Computed values

Formula	Case	Theory	Remark	Result
polar orthorhombic (Pca21) Hf₀.₅Zr₀.₅O₂ with Sn on 6.25% of the cation sites	(001) film, -2% biaxial strain, Hf₁₅Zr₁₅Sn₂O₆₄ SQS cell, homogeneous polarization switching with polar and spacer layers interchanged	PBEsol	not checked against measurements	switching barrier 60.9 meV per formula unit; energy of the reversed state relative to the start, with the dopants left in place 0.1 meV per formula unit; spontaneous polarization (half the charge switched along c) 59.5 μC/cm²
shorted capacitor of polar (Pca21) Hf0.5Zr0.5O2 (001) on Ti-ended TiN(111) and under Pd(111)	8 cation planes thick, ordered alloy, rock-salt TiN and fcc Pd strained to fit the film, abrupt single-domain model, polarization counted from cubic fluorite, polarized away from the top interface	r²SCAN+rVV10	not checked against measurements; the film became distorted at an interface	mean out-of-plane polar cation-anion offset in the bulk 0.29 Å
wurtzite Al0.75Sc0.25N with As on 2.08% of the anion sites	stress-free, one quasi-random Al36Sc12N47As cell, uniform polarization reversal through the layered hexagonal structure	r²SCAN+rVV10	-	mean travel of the anions relative to the cations 1.075 Å; effective charge of an anion over its travel -3.00 e
amorphous indium-gallium oxide (1:5 In:Ga)	O atom (bonded to 1 In and 2 Ga; 3.09 Å from the defect) at an O vacancy (charge +2; the missing O was bonded to 1 In and 2 Ga; nearest metals Ga at 2.2 Å, Ga at 2.4 Å, Ga at 2.8 Å, Ga at 2.8 Å and In at 2.9 Å)	HSE06 on r²SCAN geometries	such values missed their lab check; a learned potential made the glass	quadrupole coupling C_Q of ¹⁷O -4.22 MHz
Si(001)-(2×1):H	reaction GeH3SiH3(g) + H* → GeH3* + SiH4(g) (exchange with a surface group; the molecule's Ge atom gives one of its own H atoms to the leaving group, and takes the surface's) at a surface Si atom, lateral cell size 2.36 nm²	HSE06-D3(BJ)//r²SCAN+rVV10 with a CCSD(T) cluster correction	not checked against measurements	adsorption energy before reaction (negative if bound) -0.49 eV; reaction energy (from the separated reactants to the separated products) -0.40 eV; reaction energy (from the separated reactants to the adsorbed products, before desorption) -0.61 eV; desorption energy of the gaseous product 0.21 eV
CH3 adsorbed on Al-terminated θ-CuAl2(001) precovered with 1.1 iPr-amd per nm²	1.83 nm² cell, iPr-amd: N,N'-diisopropylacetamidinate	rev-vdW-DF2	this method missed its lab check on clean surfaces; the clean surface's cell may differ in width	change in adsorption energy from the clean surface (positive if weaker) -0.06 eV
layered hexagonal (held flat) AlN with Mg on 18.8% of the cation sites and compensating vacancies on 6.25% of the N sites	stress-free, one quasi-random Al39Mg9N45 cell	PBEsol	not checked against measurements	energy relative to the wurtzite phase 62.8 meV per formula unit
bare NiSi(010), in the setting Pnma, whose b is the shortest axis	N atom (in C6H18N3Si; bonded to 2 C and Si; N-C 1.45 Å, N-Si 1.72 Å) of reacted SiH(NMe2)3 (split into C6H18N3Si (on Si) and H (on Ni)), coverage 0.89 per nm²	RPBE ΔSCF on r²SCAN+rVV10 geometries	not checked against measurements; the thin slab distorts; the surface is metastable, as it has a lower form; other products may be lower; the hole is probably overscreened in this small cell	core-level N 1s binding-energy shift (relative to N bonded to 2 C and Si in gaseous SiH(NMe2)3, after adding the adsorbate-free surface's work function) 0.04 eV